Calculated properties

Task: estimate the HSE06 result for the B3 La1 Ni1 O7(2 2 1) surface (Cmme) (top layer 2 O, then B, from the bulk band edges).
Answer: electron affinity 2.14 eV

Q: What does r2SCAN give for the Ba4 O10 Sn3(1 0 5) surface (I4/mmm) (top layer half a layer of Ba$_{2}$O, then O)?
A: The tensile surface stress averaged over directions is 0.1 N/m.

Q: What does r2SCAN give for a neutral missing N atom in sodalite-type Mg$_{4}$P$_{6}$N$_{12}$S (nitrogen chemical potential at its upper limit)?
A: The defect formation energy is 4.15 eV.

Task: estimate the HSE06 result for the C$_{8}$H$_{7}$NdO$_{9}$(0 0 1) surface (P$\bar{1}$) (top layer O (out of HO), then O, half a layer of C, H, H (out of HO) and HO, from the bulk band edges) (remark: 4f levels left out).
Answer: electron affinity 3.88 eV